{"formula": "fluorinated m-HfO2(-111), F areal density 18.3 × 10¹⁴ cm⁻²", "case": "reaction Hf* + 4 F* + 3 Hhfac(g) → Hf vacancy + HfF(hfac)3(g) + 3 HF(g) at a top Hf atom (originally bonded to 6 F; already out on the surface, 6.3 Å from its lattice site), in a rebuilt form of the surface, 1.31 nm² cell", "xc": "ωB97M-V//r2SCAN+rVV10", "remark": "r2SCAN+rVV10 missed its lab check on which materials etch; the surface has many rebuilt forms, and lower ones may exist; the surface is metastable, as it has a lower form", "overall reaction energy per atom removed [eV]": 1.83}
{"formula": "bulk AlF3", "sg": "R-3c", "case": "etch reaction AlF3(s) + 2 Htfac(g) → AlF(tfac)2(g) + 2 HF(g) (tfac = trifluoroacetylacetonate)", "xc": "RPBE//r2SCAN+rVV10", "remark": "only r2SCAN+rVV10 has a lab check's verdict", "overall reaction energy per atom removed [eV]": 1.36}
{"formula": "β-ZrF4(100) with one additional formula unit of ZrF4", "case": "reaction Zr* + 4 F* + HCOOH(g) → ZrF3(HCOO)(g) + HF(g) at the added Zr atom (originally bonded to 6 F), 1.54 nm² cell", "xc": "RPBE//r2SCAN+rVV10", "remark": "r2SCAN+rVV10 missed its lab check on which materials etch", "overall reaction energy per atom removed [eV]": 0.23}
{"formula": "β-ZrF4(100) with one additional formula unit of ZrF4", "case": "reaction Zr* + 4 F* + 3 Ga(NMe2)3(g) → ZrF(NMe2)3(g) + 3 GaF(NMe2)2(g) at the added Zr atom (originally bonded to 6 F), 1.54 nm² cell", "xc": "ωB97M-V//r2SCAN+rVV10", "remark": "r2SCAN+rVV10 missed its lab check on which materials etch", "overall reaction energy per atom removed [eV]": 3.53}
{"formula": "fivefold site of GaF3(01-12)", "case": "reaction Ga* + 3 F* + H2(g) → Ga vacancy + GaHF2(g) + HF(g) at a top Ga atom (originally bonded to 5 F), 2.01 nm² cell", "xc": "ωB97M-V//r2SCAN+rVV10", "remark": "r2SCAN+rVV10 missed its lab check on which materials etch", "overall reaction energy per atom removed [eV]": 4.76}
{"formula": "MnCl2(10-14)", "case": "reaction Mn* + 2 Cl* + H2(g) → Mn vacancy + MnHCl(g) + HCl(g) at a top Mn atom (originally bonded to 5 Cl), 1.58 nm² cell", "xc": "ωB97M-V//r2SCAN+rVV10", "remark": "r2SCAN+rVV10 missed its lab check on which materials etch", "overall reaction energy per atom removed [eV]": 4.72}
{"formula": "LaCl3(10-10)", "case": "reaction La* + 3 Cl* + 2 H2(g) → La vacancy + LaH2Cl(g) + 2 HCl(g) at a top La atom (originally bonded to 8 Cl), 1.96 nm² cell", "xc": "HSE06-D3(BJ)//r2SCAN+rVV10", "remark": "r2SCAN+rVV10 missed its lab check on which materials etch", "overall reaction energy per atom removed [eV]": 9.87}